compound, symmetry, case, theory, result
monoclinic In2GaAlO6, "Cm, No. 8", "biaxial ε∥ = +0.5%, (100) plane", DFT-PBE, total energy per atom referenced to zero strain 0.245 meV atom⁻¹; average in-plane stress (σxx + σyy)/2 (tensile > 0) 0.850 GPa
Ga, I-43d, +0.8% uniaxial strain along [111], PET-OMat-S (machine-learned potential), total energy per atom referenced to zero strain -1.108 meV atom⁻¹; uniaxial normal stress (compression negative) -1.239 GPa
HfZr2N3, P-6m2, +1% biaxial strain in the (0001) plane, PET-OMAD-S (machine-learned potential), total energy per atom referenced to zero strain 3.724 meV atom⁻¹; average in-plane stress (σxx + σyy)/2 (tensile > 0) 5.078 GPa
Mg2Zn3O5, R3m, -2% uniaxial strain along [0001], rigid-ion Morse (force field), total energy per atom referenced to zero strain 2.404 meV atom⁻¹; uniaxial normal stress (compression negative) -3.167 GPa
hexagonal Ti6GaPb, "P-6m2, No. 187", under uniaxial strain of +3% in the [11-20] direction, PET-OMat-S (machine-learned potential), total energy per atom referenced to zero strain 0.729 meV atom⁻¹; uniaxial normal stress (compression negative) 0.648 GPa
monoclinic RuCo2NiSi8, "C2/m, No. 12", "biaxial ε∥ = -0.5%, (010) plane", SevenNet-0 (machine-learned potential), total energy per atom referenced to zero strain 0.156 meV atom⁻¹; average in-plane stress (σxx + σyy)/2 (tensile > 0) -0.375 GPa
tetragonal Ba3Sn2TiO9, "P4/mmm, No. 123", "under biaxial strain of +1.6% in the (100) plane, other dimensions fixed", rigid-ion Morse (force field), total energy per atom referenced to zero strain 7.493 meV atom⁻¹; average in-plane stress (σxx + σyy)/2 (tensile > 0) 5.260 GPa
ordered MoS1.5Se0.5, -, "two-dimensional structure, biaxial in-plane strain ε = +1%", SevenNet-l3i5 (machine-learned potential), "total energy per atom referenced to zero strain 2.644 meV atom⁻¹; average in-plane stress σ2D (+ tensile, − compressive) 1.398 N/m"